- gas-phase reaction Al(nPr)Cl2 → AlHCl2 + propene: ωB97M-V//PBE0-D3(BJ) (remark: not checked against measurements) ΔH_rxn at 298 K 121.9 kJ/mol, reaction Gibbs free energy at 298 K and 1 bar 76 kJ/mol, reaction Gibbs free energy at 500 K and 1 bar 42 kJ/mol, reaction Gibbs free energy at 700 K and 1 bar 8 kJ/mol
- gas-phase reaction SiCl3OH → SiCl2O + HCl: rev-vdW-DF2//PBE0-D3(BJ) (remark: not checked against measurements) Δ_rH(298 K) 253.8 kJ/mol
- gas-phase reaction SiMe3(NEt2) + H2O → SiMe2(NEt2)(OH) + CH4: CCSD(T)//PBE0-D3(BJ) ΔH_rxn at 298 K -113.4 kJ/mol
- gas-phase reaction Se(OMe)2 → SeH(OMe) + HCHO: r²SCAN-D4//PBE0-D3(BJ) (remark: not checked against measurements) ΔH_rxn at 298 K 49.9 kJ/mol